First-principles data

(100) Y3Pt surface in No. 62, 10.5 Å film by SOGGA → work function φ 2.66 eV
(10-11) HfNi6Ge6 surface in No. 191, 7.6 Å film by vdW-DF-cx → work function φ 4.58 eV
(11-20) Ti4SiC2S surface in No. 187, 6.2 Å film by r2SCAN → work function φ 3.29 eV
BiSb3SeTe5, Mg_Sb (site 2 of 3) in a sheet, 1 in 6 by PBEsol+D3 (remark: doubtful) → work function φ 5.26 eV
(110) HfZr4Zn surface in No. 123, 8.9 Å film by HSE06 → work function φ 3.85 eV
(11-20) PtAu3 surface in No. 187, 8.4 Å film by r2SCAN+SOC → work function φ 5.06 eV
MgNi2Si2, (100)-oriented slab, about 11 Å thick (on the ordered crystal's own axes) by PBEsol → work function φ 4.64 eV
(100) TaW4 surface in No. 87, 17.8 Å film by r2SCAN+SOC → work function φ 4.38 eV
(110) Ti2NbC surface in No. 12, 10.3 Å film by r2SCAN → work function φ 3.28 eV
(100) YIrZn surface in No. 63, 6.2 Å film by r2SCAN → work function φ 3.56 eV
(110) Au5Ag4Zn surface in No. 123, 8.1 Å film by r2SCAN+SOC → work function φ 4.50 eV
Sc4NiCu2Ga in R-3m, (11-20) surface, 11.4 Å film by r2SCAN+rVV10 → work function φ 3.72 eV